According to r2SCAN, He bound to the Ta vacancy in hexagonal tantalum(III) nitride (P-6m2) (He next to 6 N and 8 Ta) (remark: not checked against measurements) has an E_b of interstitial He to the vacancy (no ZPE, E_b > 0 for attraction) of 4.08 eV and a vacancy trapping energy of interstitial helium with zero-point correction (positive when trapping is favorable) of 4.15 eV.